{"compound": "orthorhombic AgPt3", "space_group": "Pmmm", "system": "constrained to the RhPt3 lattice", "method": "PBEsol", "density of states N(E) averaged over approximately E_F ± 0.2 eV [states/eV per atom]": 1.262, "Fermi velocity averaged over the Fermi surface [10⁵ m/s]": 3.042}
{"compound": "tetragonal Co8B3C", "space_group": "P422", "method": "LDA", "density of states N(E) averaged over approximately E_F ± 0.4 eV [states/eV per atom]": 1.104, "degree of spin polarisation around E_F [%]": -38.51, "largest local spin magnetic moment μ_spin [Bohr magnetons]": 0.766}
{"compound": "cubic Pt6Ag2B", "space_group": "Fm-3m", "method": "BEEF-vdW", "volume [Å³/atom]": 16}
{"compound": "Ga7P5Sb2", "space_group": "R3m", "method": "r2SCAN", "remark": "without LO-TO splitting", "top zone-centre optical mode [cm⁻¹]": 380}